r²SCAN on r²SCAN+rVV10 geometries gives a Sn atom (in C6H18N3Sn; bonded to 3 N) of the adsorbed product of the step Sn(NMe2)4 → Sn(NMe2)3* + NMe2* on pristine TiN (100) facet (coverage 0.86 × 10¹⁴ cm⁻²) (remark: the product may have lower forms) a net Bader charge of the tin atom in the ground state of 1.13 e, a Bader atomic charge q(Sn) in the core-hole final state, hole charge counted of 1.21 e and a Bader electrons gained by the adsorbate upon core-hole creation (overestimates the charge transfer) of 0.74.